Task: estimate the PBE+D3(BJ) result for a 2D form of ordered AlTe0.5Se0.5 (R3m, no. 160) (4 layers).
Answer: average nearest-neighbor distance 2.549 Å, distance between the outermost atomic planes 30.00 Å and average interlayer distance d 8.327 Å